Crystal; Case; Theory; Remark; Change in ionization potential relative to the bare film (from the bulk VBM, averaged over both surfaces) [eV]
free-standing (101) slab of polar orthorhombic (Pca21) HfO2 with 12 cation layers; polar axis c, with 1 × (OH⁻ added on the positive face and H⁺ added on the negative face) per 36 Å² cell; one-shot HSE06 on r2SCAN+rVV10 orbitals and geometries; "not checked against measurements; sensitive to the arrangement of H"; -0.56
a free-standing (010) film of 4 cation layers cut from polar orthorhombic (Pca21) Hf0.5Zr0.5O2; polar axis c, Hf and Zr in alternate planes, with 2 H2O taken up on each face per 27 Å² cell; one-shot HSE06 on r2SCAN+rVV10 orbitals and geometries; "not checked against measurements; sensitive to the arrangement of H"; -0.71